Computed values

Task: estimate the LAK on r²SCAN geometries result for a Zn atom (bonded to 4 O; 3.74 Å from the defect) at an O vacancy (charge +2; the missing O was bonded to 1 In and 3 Ga; nearest metals Ga at 2.1 Å, Ga at 2.2 Å, Ga at 2.3 Å, In at 2.5 Å and Ga at 3.1 Å) in amorphous phase of In-Ga-Zn-O with 1:4:1 cation stoichiometry (remark: such values missed their lab check; a learned potential made the glass; includes a lasting rearrangement of the glass).
Answer: ⁶⁷Zn quadrupole coupling constant (C_Q) 21.9 MHz

Task: estimate the HSE06 on r²SCAN geometries result for a Zn atom (bonded to 4 O; 3.15 Å from the defect) at an O vacancy with one H 3.2 Å away (charge -1; as H on metal; the missing O was bonded to 1 In, 1 Ga and 1 Zn; the metals nearest to the vacant site are In at 1.7 Å, In at 2.0 Å, In at 2.3 Å, Zn at 2.3 Å and Zn at 3.7 Å) in amorphous phase of In-Ga-Zn-O with 5:1:6 cation stoichiometry (remark: such values missed their lab check; a learned potential made the glass; the structure isn't a minimum in HSE06; metals trap two of the electrons, and in HSE06 such forms are almost never as stable as charge +1).
Answer: ⁶⁷Zn quadrupole coupling constant (C_Q) 42.3 MHz

Task: estimate the r2SCAN result for a Zn atom (bonded to 4 O; 3.77 Å from the defect) at two interstitial H from a split H2 (charge 0; as one H on metal and a hydroxyl; the metals nearest to either H are Zn at 1.6 Å, Zn at 2.4 Å, Zn at 2.4 Å, Zn at 2.5 Å and In at 2.6 Å) in amorphous indium zinc oxide with an atomic In:Zn ratio of 1:2 (remark: such values missed their lab check; a learned potential made the glass).
Answer: ⁶⁷Zn quadrupole coupling constant (C_Q) 15.9 MHz and η (EFG) 0.88

Task: estimate the r2SCAN result for a Zn atom (bonded to 4 O; 2.32 Å from the defect) at interstitial H (charge -1; as a hydroxyl; nearest metals Zn at 2.3 Å, Zn at 2.3 Å, Ga at 2.4 Å, Zn at 2.4 Å and Zn at 2.6 Å) in amorphous Ga-Zn oxide (Ga:Zn = 1:5) (remark: such values missed their lab check; a learned potential made the glass; it may ionize in a larger cell; metals trap two of the electrons, and in HSE06 such forms are almost never as stable as charge +1).
Answer: ⁶⁷Zn quadrupole coupling constant (C_Q) 17.2 MHz and η (EFG) 0.46